{"compound": "La₂SiB₇", "space_group": "Pmc2₁", "method": "r2SCAN meta-GGA", "elastic shear modulus [GPa]": 140.8, "E [GPa]": 326}